Simulation summary

- InGaZnO4 (indium gallium zinc oxide) (space group P2/m, no. 10), complex formed by gallium-site aluminum and zinc-site aluminum (AlGa–AlZn), Ga and Zn ordered in rows, charge +1, atom: Al with 5 O at 1.82 to 2.06 Å, part of the defect: r2SCAN ΔSCF (remark: such values missed their lab check, which had only other elements) Al 2p core-level shift with respect to Al_Ga in the 0 charge state 0.47 eV, initial-state component of the Al 2p XPS chemical shift, referenced to aluminum substituting for gallium in the 0 charge state 0.44 eV, final-state contribution to the Al 2p core-level shift relative to Al on the Ga site in charge state 0 0.03 eV
- methylated amorphous SiO2 with 2.8 × 10¹⁴ Si-CH3/cm² and 1.4 × 10¹⁴ OH/cm² (SiOCH model), reaction O-H* + WF6 → O-WF5* + HF, A = 1.45 nm² per cell: rev-vdW-DF2//r2SCAN+rVV10 (remark: r2SCAN+rVV10 missed its lab check on barriers; one patch of a glass that a learned potential made; the slab may have a lower form) activation barrier relative to the adsorbed state 0.91 eV, E_TS relative to the separated reactants 0.53 eV